* Hf3AlN (Cmcm, no. 63), B at the N position (BN), 1 of 6 replaced: PET-MAD-S 1.6 (machine-learned potential) substitution energy 2.99 eV
* RuCoCu2Al6(11-20) slab (P3m1, no. 156), film thickness 6.1 Å: HSE06 (remark: doubtful: it includes the strain energy of another functional's geometry) surface energy σ 1.68 J m⁻²
* FeIr3 (P4/mmm): PBEsol+SOC density of states within about 0.4 eV of the Fermi energy 1.088 states/eV per atom, max. atomic spin moment m_s 2.253 μB, max. abs. orbital moment on a single atom 0.103 μB
* MnSnS4, neutral vacant Sn site (VSn) in a sheet, 36 atoms per supercell, pure elements as reference: PBEsol formation energy 2.43 eV
* CsPbTlBr6(11-20) slab (P312, no. 149), film thickness 15.1 Å: PBEsol+D3(BJ) electron affinity χ 5.14 eV
* CsCuZnSe2 (Cmme, no. 67), neutral antisite Se on the Cu sublattice (SeCu), supercell size: 30 atoms: r2SCAN mean outward displacement of first-shell atoms from the defect site 0.357 Å, largest displacement magnitude among host-lattice atoms 0.647 Å
* Ti5GeSi2 (Ama2, no. 40), neutral antisite Ti on the Ge sublattice (TiGe), supercell size: 32 atoms: optB88-vdW density of states within about 0.4 eV of the Fermi energy 0.828 states/eV per atom
* LuAlSi(110) slab (Cmcm, no. 63), film thickness 14.7 Å: HSE06 density of states within about 0.2 eV of the Fermi energy 0.332 states/eV per atom
* MgLaPd2Zn (I-4m2), (100) surface, 8.0 Å film: PBEsol surface energy σ 1.17 J m⁻²
* Pb5CdS6 (C2/m): MACE-MPA-0 (machine-learned potential) (remark: without LO-TO splitting) highest Γ-point phonon frequency 233 cm⁻¹
* NbCo (Pnma), (010) surface, 4.0 Å film: HSE06 density of states within about 0.2 eV of the Fermi energy 0.629 states/eV per atom
* ordered Sn1.5Si1.5N4 (C2, no. 5), neutral vacant N site (VN) (site 3 of 4), 28 atoms per supercell, pure elements as reference: SevenNet-l3i5+D3(BJ) (machine-learned potential) formation energy 2.84 eV